Relaxed structures from a DFT study of a free-standing (111) film of 5 cation layers cut from polar orthorhombic (Pca21) Hf0.5Zr0.5O2; polar axis c, Hf and Zr in alternate planes, at +1.5% biaxial strain, with 1 × (OH⁻ added on the positive face and H⁺ added on the negative face) per 47 Å² cell

They can include metastable forms, forms that only their symmetry keeps from distorting, and reference structures, such as a clean host or a free molecule. Many lattices were held, and may come from another functional. Learned potentials proposed many of the starting structures, and made any amorphous part.

A film (2 H, 10 Hf, 41 O and 10 Zr atoms), relaxed in r2SCAN+rVV10:
63
Lattice="7.249 0 0 3.5946 6.4505 0 0 0 29.7" pbc="T T F"
H 5.883 5.427 7
O 5.861 4.697 7.627
O 0.827 0.367 8.076
O 8.877 5.828 8.142
O 3.746 2.499 8.281
Zr 3.69 5.068 8.764
Hf 5.336 1.336 9.04
Zr 1.914 1.764 9.026
O 6.989 2.643 9.021
Hf 7.33 4.715 9.139
O 3.455 0.288 9.69
O 9.241 3.795 9.777
O 5.139 4.752 10.098
O 6.537 0.055 10.248
O 4.753 2.078 10.924
O 1.655 1.462 11.036
O 7.373 4.668 11.309
Zr 3.557 0.461 11.802
Hf 8.988 3.428 11.941
Zr 5.452 3.748 11.865
Hf 7.324 0.231 12.076
O 3.405 4.571 12.179
O 7.115 2.308 12.582
O 5.557 5.862 12.739
O 5.291 0.192 12.833
O 2.964 2.078 13.091
O 8.345 4.127 13.859
O 5.274 3.498 13.96
O 7.382 0.263 14.294
Zr 7.165 2.498 14.69
Zr 9.079 5.793 14.769
Hf 5.35 5.444 14.859
O 3.451 0.154 14.975
Hf 3.686 2.288 14.974
O 3.465 4.35 15.498
O 5.542 1.463 15.63
O 1.666 2.202 15.715
O 6.594 4.135 16.006
O 4.753 6.124 16.789
O 8.911 5.567 16.881
O 3.736 2.313 17.191
Zr 3.523 4.548 17.589
Zr 1.851 1.366 17.668
Hf 5.345 1.069 17.811
O 7.068 2.188 17.862
Hf 7.304 4.361 17.871
O 7.079 6.385 18.415
O 9.141 3.512 18.513
O 5.296 4.184 18.613
O 10.238 6.176 18.935
O 1.685 1.196 19.747
O 4.712 1.754 19.714
O 7.372 4.402 20.124
Zr 5.424 3.525 20.538
Zr 3.548 0.102 20.595
Hf 8.888 3.028 20.58
Hf 7.159 0.004 20.82
O 3.37 4.119 20.838
O 7.03 2.13 21.266
O 5.365 5.566 21.313
O 8.881 6.249 21.543
O 2.759 1.702 21.929
H 3.239 2.013 22.7
